Calculated properties

antiferrodistortive strontium titanate, point defect Cr$_{\mathrm{Ti}}$, total spin moment of 2 μB in the 0 charge state and 3 μB in the -1 charge state | DD-r2SCAN (remark: depends on the cell's size; may include a distortion of the host itself) | (−/0) thermodynamic transition level above the valence band edge: 1.36 eV | (−/0) thermodynamic transition level below the conduction band edge: 2.39 eV
HfSiO4 (I41/amd), Cu on Hf's site, net spin 1 μB at charge -2 and 0 μB at charge -3 | HISS (remark: this method missed its lab check) | (3−/2−) thermodynamic transition level above the valence band edge: 5.93 eV | (3−/2−) thermodynamic transition level below the conduction band edge: 2.28 eV
ordered GeSe$_{0.75}$S$_{0.25}$ (P-1, no. 2), point defect Pt$_{\mathrm{i}}$, alloy with ordered site occupancies | r2SCAN+rVV10 with HSE06 band edges (remark: a lower state may be missing; spin-orbit coupling matters here, and is left out; less sure for a partly filled d or f shell; a charge may not be stable) | (0/2+) thermodynamic transition level above the valence band edge: 0.18 eV | (0/2+) thermodynamic transition level below the conduction band edge: 1.27 eV
tungsten trioxide (P2$_{1}$/c, no. 14), point defect Ru$_{\mathrm{i}}$ | HSE06 hybrid DFT (remark: a lower state may be missing; a less sure level; may be too shallow; less sure for a partly filled d or f shell; the host's gap is unsure; this method missed its lab check) | (+/2+) thermodynamic transition level above the valence band edge: 3.02 eV | (+/2+) thermodynamic transition level below the conduction band edge: 0.15 eV
ordered Hf$_{0.5}$Zr$_{0.5}$O$_{2}$ (Pc, no. 7), point defect Cr$_{\mathrm{Hf}}$, total spin moment of 3 μB in the -1 charge state and 4 μB in the -2 charge state | HSE06 hybrid DFT | (2−/−) thermodynamic transition level above the valence band edge: 4.21 eV | (2−/−) thermodynamic transition level below the conduction band edge: 1.41 eV
Re_i (intralayer) in free-standing monolayer 2H-MoS$_{2}$ | HSE06 hybrid DFT (remark: the same atoms are lower as another defect; such values missed their lab check) | (0/+) thermodynamic transition level above the valence band edge: 0.86 eV | (0/+) thermodynamic transition level below the conduction band edge: 1.36 eV | (+1/0) transition level referenced to vacuum: -5.51 eV | (−/0) thermodynamic transition level above the valence band edge: 1.98 eV | (−/0) thermodynamic transition level below the conduction band edge: 0.25 eV | (0/-1) transition level referenced to vacuum: -4.40 eV
monoclinic gallium oxide, Zn$_{\mathrm{Ga}}$–Be$_{\mathrm{Ga}}$ center, ground-state configuration in each charge state | HSE06 hybrid DFT (remark: the pair may not be bound; its two charges lie on unlike sites or axes; not checked against measurements) | (2−/−) thermodynamic transition level above the valence band edge: 1.82 eV | pressure coefficient of the energy separation from the VBM up to the (-1/-2) level: 6 meV/GPa | shift per unit pressure of the (-1/-2) trap depth measured from the conduction band edge, E$_{C}$ − E$_{T}$: 41 meV/GPa
ordered Sc$_{0.125}$Al$_{0.875}$N (Cm, no. 8), point defect Ag$_{\mathrm{i}}$, alloy with ordered site occupancies | HSE06 hybrid DFT (remark: a lower state may be missing; less sure for a partly filled d or f shell; a charge may not be stable; the carriers may be the host's own; the host's gap may be too narrow; this method missed its lab check) | (+/2+) thermodynamic transition level above the valence band edge: 0.06 eV | (+/2+) thermodynamic transition level below the conduction band edge: 5.29 eV
Zn2SnO4 (P4122), interstitial H | r2SCAN with HSE06 band edges + a hydrogenic model with r2SCAN's band mass (remark: a lower state may be missing; the host's gap may be too narrow) | (0/+) thermodynamic transition level above the valence band edge: 3.24 eV | (0/+) thermodynamic transition level below the conduction band edge: 0.03 eV
ordered Ga$_{0.75}$Al$_{0.25}$P (P-43m, no. 215), point defect Si$_{\mathrm{Ga}}$, alloy with ordered site occupancies | r2SCAN with HSE06 band edges + a hydrogenic model with r2SCAN's band mass (remark: this method missed its lab check) | (0/+) thermodynamic transition level above the valence band edge: 2.25 eV | (0/+) thermodynamic transition level below the conduction band edge: 0.04 eV
amorphous TeO$_{2}$ with one added Rh atom, averaged over cells with only the lowest-energy site of each counted | PBEsol on r2SCAN geometries (remark: not checked against measurements; a learned potential made the glass) | (+/3+) thermodynamic transition level above the valence band edge: 0.99 eV | (−/+) thermodynamic transition level above the valence band edge: 1.36 eV
α-quartz silica, V$_{\mathrm{O}}$–F$_{\mathrm{O}}$ center, μ$_{tot}$(q = +3) = 0 μB, μ$_{tot}$(q = +2) = 1 μB, q = +3 in a metastable atomic configuration | HISS (remark: one charge is never the lowest (negative U); the pair isn't bound at some charges; an unsure charge correction; this method missed its lab check) | (2+/3+) thermodynamic transition level above the valence band edge: 1.69 eV | (2+/3+) thermodynamic transition level below the conduction band edge: 7.29 eV
ordered In$_{0.5}$Al$_{0.5}$P (P-4m2, no. 115), point defect Sn$_{\mathrm{P}}$ | G0W0 from r2SCAN + r2SCAN relaxation energies (remark: not converged with the cell's size; not checked against measurements) | (0/+) thermodynamic transition level above the valence band edge: 0.56 eV | (−/0) thermodynamic transition level above the valence band edge: 1.03 eV
tetragonal rutile tin dioxide, point defect P$_{\mathrm{O}}$, μ$_{tot}$(q = +7) = 0 μB, μ$_{tot}$(q = +6) = 1 μB, q = +6 in a metastable atomic configuration | r2SCAN meta-GGA (remark: it has rearranged away from the named sites; one charge is never the lowest (negative U); an unsure charge correction; this method missed its lab check) | (6+/7+) thermodynamic transition level above the valence band edge: 0.37 eV | (6+/7+) thermodynamic transition level below the conduction band edge: 1.41 eV
cuprite (cuprous oxide), point defect C$_{\mathrm{Cu}}$ | HSE06 hybrid DFT (remark: spin-orbit coupling matters here, and is left out; a charge may not be stable) | (+/2+) thermodynamic transition level above the valence band edge: 0.18 eV | (+/2+) thermodynamic transition level below the conduction band edge: 1.85 eV
c-silicon, Si$_{\mathrm{i}}$–Bi$_{\mathrm{Si}}$ center, μ$_{tot}$(q = +1) = 0 μB, μ$_{tot}$(q = 0) = 1 μB, q = +1 in a metastable atomic configuration | HSE06 hybrid DFT (remark: it has rearranged away from the named sites) | (0/+) thermodynamic transition level above the valence band edge: 0.31 eV | (0/+) thermodynamic transition level below the conduction band edge: 0.83 eV